r2SCAN gives WSe₃O₁₂ in #5 (+2% uniaxial strain along [001], other dimensions held) an E(ε) − E(0) of 2.987 meV per atom and a stress along the uniaxial loading direction (positive for tension) of 5.503 GPa. PET-OMat-S (machine-learned potential) gives MnN in #139 (+2% biaxial strain in the (001) plane, other dimensions held) an E(ε) − E(0) of 5.002 meV per atom and an average in-plane stress (σxx + σyy)/2 (tensile > 0) of 3.723 GPa.